DFT results

- calcium ruthenium phosphide CaRu6P4 (space group P-6m2, No. 187), neutral Ru vacancy defect (11-fold site), 33-atom supercell, elemental reference states: HSE06 hybrid DFT (remark: doubtful: it includes the strain energy of another functional's geometry) E_f 2.24 eV
- ordered YTe0.5Se0.5 (space group P4mm, No. 99), neutral Se vacancy defect, 32-atom supercell, elemental reference states: PET-OMAD-S (machine-learned potential) (remark: doubtful) E_f 4.13 eV
- pyrochlore Ca2Sb2O7, neutral Ca on the Sb site, 44-atom supercell, elemental reference states: MACE-MPA-0 (machine-learned potential) E_f 1.54 eV
- ordered In0.5Al0.5As0.5Sb0.5 (space group P3m1, No. 156), neutral In on the As site, 36-atom supercell, elemental reference states: AM05 (remark: doubtful: it includes the strain energy of another functional's geometry) E_f 2.19 eV
- V2FeGa (space group Ama2), neutral V-on-Ga antisite, 32-atom cell, from the pure elements: HSE06 hybrid DFT (remark: doubtful: it includes the strain energy of another functional's geometry) E_f 0.69 eV
- La2Pt8P (space group Cm), neutral La-on-Pt antisite (site 2 of 5), 33-atom cell, from the pure elements: HSE06 hybrid DFT (remark: doubtful: it includes the strain energy of another functional's geometry) E_f 2.43 eV
- scandium bismuth selenide Sc3Bi2Se (space group C2/m, No. 12), neutral Bi vacancy defect (site 3 of 3), 36-atom supercell, elemental reference states: r2SCAN meta-GGA E_f 2.83 eV
- V16SiC4 (space group C2/m, No. 12), neutral vanadium vacancy defect (site 3 of 6), 42-atom supercell, elemental reference states: r2SCAN meta-GGA E_f 1.94 eV
- Ba-Pt-Bi compound BaPtBi (space group P-6m2, No. 187), neutral Pt on the Bi site, 24-atom supercell, elemental reference states: r2SCAN meta-GGA E_f 1.11 eV
- yttrium manganese germanide YMnGe (space group Pnma, No. 62), neutral Ge vacancy defect, 24-atom supercell, elemental reference states: r2SCAN meta-GGA E_f 3.45 eV
- zinc arsenide ZnAs2 (space group I4_122, No. 98), neutral As on the Zn site, Zn-rich limit, 24-atom supercell: TPSS (remark: doubtful: it includes the strain energy of another functional's geometry) E_f 1.91 eV
- Sc4CoZnGa2 (space group R-3m), neutral Ga-on-Sc antisite (14-fold site), 32-atom cell, from the pure elements: HSE06 hybrid DFT (remark: doubtful: it includes the strain energy of another functional's geometry) E_f 1.26 eV
- Sc-Ag-Al compound Sc2AgAl2 (space group P4/mbm, No. 127), neutral Ag vacancy defect, 30-atom supercell, elemental reference states: DFT (PBEsol) E_f 1.96 eV
- NaLiMnS2 (space group P1), neutral Li-on-Na antisite, 30-atom cell, from the pure elements: DFT (PBEsol) (remark: doubtful: it relaxed to a cell whose proportions differ from the given one's by over 8%) E_f -0.03 eV
- RbCuCl3 (space group C2/c), neutral H interstitial, 40-atom cell, from the pure elements: DFT (PBEsol) E_f -0.38 eV
- CdSiAsP (space group I2_12_12_1, No. 24), neutral P vacancy defect, 32-atom supercell, elemental reference states: DFT (PBEsol) E_f 2.55 eV
- ordered Sn0.375Si0.625 (space group Pmm2, No. 25), neutral F in an interstitial position, Si-rich limit, 32-atom supercell: HSE06 hybrid DFT (remark: doubtful: it includes the strain energy of another functional's geometry) E_f -1.92 eV
- Ta-W-Mo compound TaWMo2 (space group Imm2, No. 44), neutral N in an interstitial position, 36-atom supercell, elemental reference states: r2SCAN meta-GGA E_f -0.06 eV
- V2Se3, neutral Se vacancy (site 1 of 3) in a sheet, 30-atom cell, V-rich: r²SCAN+SOC (remark: doubtful: it includes the strain energy of another functional's geometry) E_f 1.88 eV
- iridium nickel silicide IrNi3Si2 (space group Pmc2_1, No. 26), neutral Ir vacancy defect, 24-atom supercell, elemental reference states: SevenNet-l3i5 (machine-learned potential) E_f 1.09 eV
- W-Ir-Rh compound WIr2Rh (space group Amm2, No. 38), neutral Ir vacancy defect (site 3 of 3), 32-atom supercell, elemental reference states: PET-OMAD-S (machine-learned potential) E_f 2.95 eV
- Cd4SSeTe2 (space group Pmm2), neutral Te vacancy, 32-atom cell, from the pure elements: DFT (PBEsol) E_f 2.19 eV
- Ta-Mo compound Ta8Mo (space group I4/mmm, No. 139), neutral C in an interstitial position, 27-atom supercell, elemental reference states: HSE06 hybrid DFT (remark: doubtful: it includes the strain energy of another functional's geometry) E_f -1.35 eV
- Au-Ag-Al compound Au3Ag7Al (space group P3, No. 143), neutral Al on the Au site, 33-atom supercell, elemental reference states: DFT (PBEsol) E_f -0.40 eV
- CuCaBN (space group P4/nmm, No. 129), neutral B vacancy defect, 32-atom supercell, elemental reference states: DFT (PBEsol) E_f 2.67 eV
- Pb2CdSn3S6 (space group P-1), neutral Sn interstitial, 36-atom cell, from the pure elements: PET-OMat-S (machine-learned potential) E_f 2.24 eV
- Mg-Bi compound Mg8Bi (space group I4/mmm, No. 139), neutral Bi vacancy defect, Mg-rich limit, 72-atom supercell: SG4 E_f 1.25 eV
- SrIrNiZn (space group R3m), neutral Zn vacancy, 32-atom cell, from the pure elements: MACE-MPA-0 (machine-learned potential) E_f 1.44 eV
- sodium bismuth indium selenide Na2BiInSe4 (space group P2/m, No. 10), neutral Na on the In site, 32-atom supercell, elemental reference states: vdW-DF2 (remark: doubtful: it includes the strain energy of another functional's geometry) E_f 0.29 eV
- ordered Hf2Se0.5S0.5 (space group P-6m2, No. 187), neutral O in an interstitial position, 24-atom supercell, elemental reference states: TPSS (remark: doubtful: it includes the strain energy of another functional's geometry) E_f -5.03 eV
- indium gallium aluminum antimonide InGa4AlSb6 (space group Pm, No. 6), neutral Sb on the Ga site (site 2 of 4), 24-atom supercell, elemental reference states: DFT-LDA (remark: doubtful: it includes the strain energy of another functional's geometry) E_f 1.34 eV
- scandium nitride Sc2N (space group R-3m, No. 166), neutral N vacancy defect (site 2 of 2), N-rich limit, 24-atom supercell: PET-MAD-S 1.6 (machine-learned potential) E_f 4.73 eV